Calculated properties

PdNi₆Au₂In₃ (P3m1, no. 156); PET-OMat-S (machine-learned potential); cell volume per atom: 15.0 Å³ per atom
CoNi₂Pd (P4/mmm, no. 123), on the lattice of CoPt2Pd; PBEsol; N(E) within ~0.2 eV of EF: 1.351 states/eV per atom; mean Fermi velocity ⟨vF⟩: 2.692 10⁵ m/s; spin polarisation of the electronic states near the Fermi level: -69.94 %; maximum atom-resolved spin moment: 1.913 Bohr magnetons; E_MAE (easy axis > 0): -0.073 meV atom⁻¹; magnetocrystalline anisotropy energy density (positive for an easy axis): -0.849 MJ/m³
PoBiBr (P3m1, no. 156), +3% uniaxial strain along [11-20]; optB88-vdW; reciprocal of the direction-averaged inverse hole effective mass: 0.553 mₑ; ΔE vs. the undeformed cell: 3.380 meV atom⁻¹; tension-positive uniaxial stress: 0.968 GPa
CdAl₄Sb₄Se (R3m, no. 160); mBEEF; theoretical direct gap Eg,dir: 1.389 eV
Cr₈Ni (I4/mmm, no. 139); r²SCAN; density ρ: 7.751 g/cm^3; average nearest-neighbor distance ⟨dNN⟩: 2.415 angstrom; lattice parameter along the a axis: 8.443 angstrom; c-axis length: 2.853 angstrom; average distance from the Cr site to its first coordination shell: 2.546 angstrom
Sc3Te4 (C2/m); PET-OMat-S (machine-learned potential); enthalpy of formation: -1.25 eV/atom
PbVF₆ (R3̄, no. 148), on the lattice of PbMoF6; HSE06; magnetization M: 0.12 μ_B/atom
Cs₄TaNb₃N₈ (P4̄, no. 81); HSE06; theoretical direct gap Eg,dir: 2.714 eV; median of the optical transition energies: 5.814 eV
NdCuIn₃ (I4mm, no. 107); mBEEF; N(E) within ~0.2 eV of EF: 1.122 states/eV per atom; spin polarisation of the electronic states near the Fermi level: 69.43 %; maximum atom-resolved spin moment: 3.103 Bohr magnetons
InB₃NP₃ (Pm, no. 6), at 12 GPa; HSE06; theoretical band-gap energy: 0.00 eV
AgFeSnSe4 (Imma); r²SCAN (remark: doubtful: the average over energy may be far from the value at the Fermi level itself, and can even change the other way); N(E) within ~0.4 eV of EF: 0.259 states/eV per atom; spin polarisation of the electronic states near the Fermi level: -28.05 %
Fe₂As₂TeSe (P1̄, no. 2); HSE06; enthalpy of formation: -0.03 eV/atom
NiTiPt (Imma), at 4.5 GPa; MACE-MPA-0 (machine-learned potential); cell volume per atom: 14.0 Å³ per atom
Mo3AsP2 (R32), R32 order with 58% unlike pairs; r²SCAN; enthalpy of formation: -0.56 eV/atom
FeCl₄ (I4̄2m, no. 121); r2SCAN+D3(BJ); magnetization M: 0.80 μ_B/atom
WNb₃S₄Se₂Te₂ (P3m1, no. 156); rev-vdW-DF2; cell volume per atom: 21.2 Å³ per atom
LaMnSbO₆ (P312, no. 149), at 3 GPa; PBEsol+U (remark: doubtful); reciprocal of the direction-averaged inverse hole effective mass: 3.439 mₑ
BaAg₂AlSe₄ (I4̄2m, no. 121); PET-OMAD-S (machine-learned potential); lowest Γ-point phonon frequency excluding acoustic modes (imaginary reported as negative): -49.62 cm-1
ZnCu₃O₄ (Pm3̄n, no. 223); SevenNet-l3i5 (machine-learned potential); Hill-averaged shear modulus GH: 25.75 GPa; Hill-averaged Young's modulus: 73.62 GPa; elastic stiffness c11: 281.6 GPa; elastic stiffness c12: 121.0 GPa; elastic stiffness c44: 9.00 GPa; polycrystalline Poisson's ratio ν (Hill average): 0.430
Pb₃MgS₄ (P4/mmm, no. 123), +3% biaxial strain in the (001) plane, other dimensions held; optB86b-vdW; reciprocal of the direction-averaged inverse hole effective mass: 0.158 mₑ
CuAgIrBr6 (R3); r2SCAN+D3(BJ)-ATM (remark: doubtful: the smearing may have much effect on the result); spin polarisation of the electronic states near the Fermi level: -76.80 %; maximum atom-resolved spin moment: 0.387 Bohr magnetons
Ta₃FePt (Cmme, no. 67); r²SCAN; N(E) within ~0.4 eV of EF: 0.823 states/eV per atom; spin polarisation of the electronic states near the Fermi level: -16.28 %; maximum atom-resolved spin moment: 2.655 Bohr magnetons
Mg₃HgS₄ (Pmm2, no. 25); PET-OMat-S (machine-learned potential); bulk modulus B: 53 GPa
C₃H₉In (P4₂/n, no. 86), at 1.5 GPa; rVV10; lowest Γ-point phonon frequency excluding acoustic modes (imaginary reported as negative): -98.66 cm-1